DFT results

optB88-vdW gives an Au dopant on an Ag site in Ti<sub>3</sub>AgCu<sub>4</sub> in Pmm2 (1 in 4) (remark: doubtful: it includes the strain energy of another functional's geometry) a substitution energy of -0.7 eV.

SOGGA11 predicts that a Sb dopant on a Co site in L12 TiCo<sub>3</sub> (1 in 24) (remark: doubtful: it includes the strain energy of another functional's geometry) has a substitution energy of 0.1 eV.